Calculated properties

| Formula | Symmetry | Case | Functional | Remark | Result |
|---|---|---|---|---|---|
| cubic Ba2ZrTiO6 | Fm-3m, No. 225 | +1.6% biaxial strain parallel to (110), zero out-of-plane strain | rigid-ion Morse (force field) | - | energy relative to the unstrained cell 8.395 meV/atom; mean in-plane stress, positive in tension 5.896 GPa |
| rhombohedral Y2ScInN4 | R3m, No. 160 | - | LDA | doubtful: it includes the strain energy of another functional's geometry | formation energy -1.63 eV/atom |
| rhombohedral In3AlN2As2 | R3m, No. 160 | - | PET-MAD-S 1.6 (machine-learned potential) | - | volume 20.1 Å³/atom |
| Ge5Si | P3m1 | +2% biaxial strain in the (0001) plane | Tersoff (force field) | without LO-TO splitting | highest zone-center phonon 416 cm-1 |
| rhombohedral PbSiS3 | R3c, No. 161 | - | PBEsol | - | volume 26.7 Å³/atom |
| cubic Ti4PdPt3Sn4 | P-43m, No. 215 | using the Ti4PdPt3Ge4 cell parameters | PBEsol | - | lowest optical phonon at the zone centre (negative if imaginary) 95.49 cm⁻¹; birefringence (extraordinary less ordinary index) 0.000 |
| monoclinic Ga3PAsSb | Cm, No. 8 | - | r²SCAN | - | theoretical band gap 0.88 eV |
| rhombohedral HgZnSeTe | R3m, No. 160 | - | PBE+D3(BJ) | - | lowest optical phonon at the zone centre (negative if imaginary) 14.62 cm⁻¹ |
| Ba2ZrHfO6 | P4/mmm | started as P4/mmm | vdW-DF-cx | doubtful: it includes the strain energy of another functional's geometry | formation energy -3.73 eV/atom |
| orthorhombic NbWO4 | Cmmm, No. 65 | biaxial ε∥ = +3%, (001) plane | PBE | - | lowest optical phonon at the zone centre (negative if imaginary) 149.9 cm⁻¹ |
| cubic LaIn3 | Pm-3m, No. 221 | - | vdW-DF-cx | - | density of states within about 0.2 eV of the Fermi level 0.527 states/eV per atom; mean Fermi velocity 5.941 10⁵ m/s |
| hexagonal HfMoN2 | P-6m2, No. 187 | +3% shear deformation between [11-20] and [1-100] | PBEsol | doubtful | energy relative to the unstrained cell 1.436 meV/atom |